Crystal & Space group & Theory & Remark & net spin moment [μ_B/atom] \\
\hline
LiNiPO4 & Cmcm & r2SCAN+U & - & 0.00 \\
Bi$_4$O$_4$Se$_3$ & Cm, monoclinic & DFT (r2SCAN) & - & 0.00 \\
ordered Ba$_{0.5}$Ca$_{0.5}$Ga$_2$O$_4$ & Imm2, orthorhombic & DFT (r2SCAN) & - & 0.00 \\
orthorhombic dysprosium cobalt silicide DyCo3Si2 & No. 74 & DFT (r2SCAN) & 4f moments left out & 0.00 \\